Simulation summary

HSE06 hybrid DFT gives the Cl_C–Nᵢ complex in 4H-SiC (4H polytype, charge -1, spin 1/2, on the hexagonal site of C, about Cs symmetry, nucleus: Cl with 3 Si at 1.94 to 2.41 Å and 1 N at 2.16 Å, part of the defect, 1.94 Å from the atom with the most spin) (remark: the isotropic part lacks core polarization; in a test radical the isotropic part was over 25% off the all-electron value) a ³⁵Cl isotropic hyperfine coupling constant of 23.7 MHz and an anisotropic ³⁵Cl hyperfine parameter b (A∥ = a + 2b) of 3.01 MHz. PBEsol on HSE06 geometries predicts that the Cl_O–N_O complex in monoclinic ZrO₂ [P2₁/c, #14] (charge -1, spin 1/2, on the O site with 4 Zr at a mean 2.21 Å and the O site with 3 Zr at a mean 2.09 Å, about C1 symmetry, nucleus: Cl with 3 Zr at 2.42 to 2.63 Å, 2 O at 2.63 to 2.69 Å and 1 N at 2.70 Å, part of the defect, 2.42 Å from the atom with the most spin) (remark: the isotropic part lacks core polarization; in a test radical the isotropic part was over 25% off the all-electron value) has a ³⁵Cl isotropic hyperfine coupling constant of -2.29 MHz and an anisotropic ³⁵Cl hyperfine parameter b (A∥ = a + 2b) of -0.34 MHz.